Crystal & System & Theory & Remark & Electron affinity (from the bulk band edge, face with the higher vacuum level) [eV] & Electron affinity (from the bulk band edge, face with the lower vacuum level) [eV] \\
\hline
freestanding (001)-oriented monoclinic Hf$_{0.5}$Zr$_{0.5}$O$_{2}$ (P21/c) thin film with a thickness of 6 cation layers & Hf and Zr in alternate planes, with 2 HF taken up on each face per 27 Å² cell & HSE06 on r2SCAN+rVV10 geometries & not checked against measurements; sensitive to the arrangement of H; the k-mesh can miss a band edge & 3.38 & 2.08 \\